compound  symmetry  method  volume [Å³/atom]
AgBTeSe  I212121  OFR2  21.2